Simulation summary

* dehydrated a-SiO2 (strained, exposed Si sites, 1.4 free OH nm⁻²), surface Si atom (bonded to 4 O, and to O of the adsorbate; 1.0 Å below the adsorbate-free surface's top heavy atom) beside intact adsorbed H2O, surface coverage 0.69 nm⁻²: HSE06 ΔSCF on r²SCAN+rVV10 geometries (remark: its lab check passed, but had no case like this; one small patch, and a learned potential made the glass; the surface is metastable, as it has a lower form; at best metastable, as a reacted form is lower) EB(Si 2p3/2) (adsorbate-free surface E_vac = 0, calibrated to one experimental line) 109.54 eV, binding energy offset of the silicon 2p3/2 photoemission peak from the substrate's own peak 0.69 eV
* Si(100)-(2×1):H with H–Si–Si–H dimers, surface Si atom (bonded to 3 Si, and to C of the adsorbate; level with the adsorbate-free surface's top heavy atom) beside reacted C2H4 (turned into C2H5 (with H from the slab, on Si)), surface coverage 0.85 nm⁻²: r²SCAN ΔSCF on r²SCAN+rVV10 geometries (remark: other products may be lower) EB(Si 2p3/2) (adsorbate-free surface E_vac = 0, calibrated to one experimental line) 104.04 eV, binding energy offset of the silicon 2p3/2 photoemission peak from the substrate's own peak 0.19 eV, ΔBE_initial(Si 2p3/2) vs. substrate peak -0.05 eV, Si 2p3/2 core-level shift from the substrate line (final-state part only) 0.24 eV
* pristine (010) facet of Pnma NiSi (smallest lattice constant b), surface Si atom (bonded to 4 Ni, and to Cl and Ti of the adsorbate; level with the adsorbate-free surface's top heavy atom; one of 2 alike) beside reacted TiCl4 (split into Cl3Ti (on Ni and Si) and Cl (on Si)), surface coverage 0.89 nm⁻²: r²SCAN ΔSCF on r²SCAN+rVV10 geometries (remark: its lab check passed, but had no case like this; the thin slab distorts; the surface is metastable, as it has a lower form; other products may be lower) Si 2p3/2 core-electron binding energy (CEBE) from EF on a scale anchored to one measured line 99.88 eV, binding energy offset of the silicon 2p3/2 photoemission peak from the substrate's own peak 0.32 eV, ΔBE_initial(Si 2p3/2) vs. substrate peak 0.29 eV, Si 2p3/2 core-level shift from the substrate line (final-state part only) 0.03 eV
* clean CoSi2(111) surface with Si–Co–Si trilayer termination, surface Si atom (bonded to 3 Co and Si, and to Si of the adsorbate; level with the adsorbate-free surface's top heavy atom) beside intact adsorbed SiF2, surface coverage 0.91 nm⁻²: RPBE ΔSCF on r²SCAN+rVV10 geometries (remark: its lab check passed, but had no case like this) Si 2p3/2 core-electron binding energy (CEBE) from EF on a scale anchored to one measured line 98.89 eV, binding energy offset of the silicon 2p3/2 photoemission peak from the substrate's own peak -0.61 eV
* (0001)-oriented β-Si3N4 with surface concentrations of 6.0 × 10¹⁴ NH2/cm² and 6.0 × 10¹⁴ NH/cm², Si atom (in C5H13O2Si; bonded to 2 O and C, and to N of the surface) of the adsorbed product of the step N-H* + Si(nPr)(OMe)3 → N-Si(nPr)(OMe)2* + MeOH, surface coverage 0.67 nm⁻²: HSE06 ΔSCF on r²SCAN+rVV10 geometries (remark: its lab check passed, but had no case like this; the product may have lower forms) EB(Si 2p3/2) (adsorbate-free surface E_vac = 0, calibrated to one experimental line) 105.61 eV, binding energy offset of the silicon 2p3/2 photoemission peak from the substrate's own peak 0.93 eV